Computed values

formula & symmetry & case & method & remark & result \\
\hline
GeAsSe & Pnna, No. 52 & Ru in an interstitial position & DD-RSH-CAM & - & nearest-neighbor Ru-As distance (charge state +3) 2.31 angstrom; nearest-neighbor Ru-As distance (charge state +2) 2.26 angstrom; nearest-neighbor Ru-As distance (charge state +1) 2.28 angstrom; nearest-neighbor Ru-As distance (charge state 0) 2.28 angstrom; nearest-neighbor Ru-As distance (charge state -1) 2.26 angstrom; nearest-neighbor Ru-Ge distance (charge state -2) 2.31 angstrom \\
GaAs & - & Ru atom occupying a Ga lattice site & r²SCAN & this charge state isn't settled & nearest-neighbor Ru-As distance (charge state -1) 2.36 angstrom; displacement of Ru from the lattice site in charge state -1 0.23 angstrom \\
CuAu-ordered Ga$_{0.5}$Al$_{0.5}$As & P-4m2, No. 115 & Ru atom occupying a Ga lattice site, alloy with an ordered atomic arrangement & r²SCAN & - & nearest-neighbor Ru-As distance (charge state +1) 2.38 angstrom; displacement of Ru from the lattice site in charge state +1 0.04 angstrom; nearest-neighbor Ru-As distance (charge state 0) 2.40 angstrom; displacement of Ru from the lattice site in charge state 0 0.03 angstrom; nearest-neighbor Ru-As distance (charge state -1) 2.40 angstrom; displacement of Ru from the lattice site in charge state -1 0.01 angstrom \\
AlAs & - & Ru atom occupying an Al lattice site & DD-RSH-CAM & - & nearest-neighbor Ru-As distance (charge state -2) 2.46 angstrom; displacement of Ru from the lattice site in charge state -2 0.01 angstrom \\